ThSi2-type yttrium disilicide (space group #141), point defect As(Si), 1/20 substitution by optB88-vdW (remark: doubtful: it includes the strain energy of another functional's geometry) → substitution energy 0.05 eV
trigonal PbBAsO₅ (space group #144), point defect V(O)⁰ (site 2 of 5), 24-atom host supercell by DFT (r2SCAN) → largest shift of a host atom 0.428 Å
TaNiGa (space group I4mm), (100) surface, 11.4 Å film by hybrid DFT (HSE06) → density of states within about 0.2 eV of the Fermi level 0.552 states/eV per atom
MgMn2O8 (space group P-3m1) by HSE06+D3 (remark: doubtful: it relaxed to a cell whose proportions differ from the given one's by over 8%) → mean electron mass 3.82 m_e